Computed values

According to PBEsol, Fe2 cluster on Rh(111) (lowest-energy 2D structure, lying flat) has a shortest Fe-Fe distance within the cluster of 2.58 Å, a shortest distance to a surface Rh atom of 2.35 Å, a net Bader charge on the cluster of 0.82 e, a net Hirshfeld spin moment on the cluster of 6.6 μB and an adhesion energy against the free cluster frozen in this shape (positive if bound) of 7.57 eV. According to harmonic transition-state theory on optB88-vdW//rev-vdW-DF2, the reaction cyclo[CH2CH2CH2CHCHCH]* → chd* + H* on Si/Ti-terminated C54-TiSi2(131) (axes a < b < c) (chd: 1,3-cyclohexadiene) (remark: the same calculation in rev-vdW-DF2 missed its lab check on barriers) has a log10 of the forward rate constant in s⁻¹ (200 °C) of 8.8, a log10 of the forward rate constant in s⁻¹ (300 °C) of 9.4, a log10 of the forward rate constant in s⁻¹ (400 °C) of 9.9 and a log10 of the backward rate constant in s⁻¹ (300 °C, per site at unit coverages) of 9.7. According to r2SCAN+rVV10, the reaction La-O + H2S → La-SH + H-O of one molecule with one La-O bond in amorphous La2Si2O7 (at one 2.41 Å bond picked for a low transition state, with the attacked La bonded to 7 O, and the leaving O to 1 Si and 2 La at angles of 97° and 121° to the bond) (remark: barely checked against measurements; a learned potential made the glass; other bonds change too; probably about 0.2 eV too low, to judge by coupled cluster on molecules; the search is unsure in glasses with a metal; the attacked bond doesn't fully break) has a transition-state energy (relative to the free gas and the empty glass) of -0.47 eV. According to r2SCAN+rVV10, the reaction Si-O + HCl → Si-Cl + H-O of one molecule with one Si-O bond in low-density a-SiO2 (in the product state after cleavage of one typical Si–O bond (length 1.63 Å, Si–O–Si angle 127°, Si center bound to 4 O, departing O to 2 Si)) (remark: the glass is a bond-switching model) has a distance from the attacked Si to the leaving O of 4.02 Å, a distance from the attacked Si to the molecule's Cl of 2.05 Å, a distance from the molecule's Cl to the transferred H of 1.92 Å and a distance from the leaving O to the transferred H of 0.97 Å. According to HSE06 on r2SCAN+rVV10 geometries, La- and Ta-codoped o-ZrO2 (Pca2₁), La at 6.25% and Ta at 6.25% of the cation sublattice (biaxially strained (-2%) (001) film, single Zr28La2Ta2O64 SQS, coherent polarization reversal by exchange of the polar and nonpolar spacer layers) (remark: not checked against measurements) has a switching barrier of 29.6 meV per formula unit. At the ωB97M-V//ωB97X-D3(BJ) level, the gas-phase dissociation MoCl5(OSiMe3)⁺ → MoCl4(OSiMe3)⁺ + Cl (remark: not checked against measurements; the ion is at best metastable) shows a dissociation energy at 0 K of 0.49 eV. At the RPBE on r2SCAN geometries level, Sn migration by the vacancy mechanism in IrO2 in P42/mnm (on Ir's site, paired with a vacancy of Ir) (remark: not checked against measurements; a structure wasn't relaxed in its final electronic state; activation energies built on it missed their lab check) shows a migration barrier (in all three dimensions) of 4.11 eV and a top of the highest hop in which the guest moves (above the lowest guest-vacancy pair) of 2.95 eV. According to r²SCAN, a near-interface V_Si for HfO2/SiO2 on Si0.75Ge0.25(001) with the in-plane lattice constant of Si (depth 3.1 Å into Si0.75Ge0.25 from interface 4 (bottom Si0.75Ge0.25(001)/SiO2 interface), bonded to 2 Ge and 2 Si) (remark: one site in one model; not converged with the cell's size; the same calculation in HSE06 missed its lab check) has a transition level above valence band of Si0.75Ge0.25 (-1/-2) of 0.47 eV.